Compound & Symmetry & Case & Method & Result \\
\hline
In2Ga2PAs3 & P-4m2 & - & r2SCAN & lattice parameter along the a axis 4.122 Å; cell parameter along the c axis 11.72 Å \\
VCsCl6 & F-43m & substitutional bromine impurity at the chlorine site, sublattice concentration 1/24 & HSE06 & calculated width of the largest electronic gap close to EF 1.847 eV; calculated electronic gap between occupied and empty levels 1.847 eV \\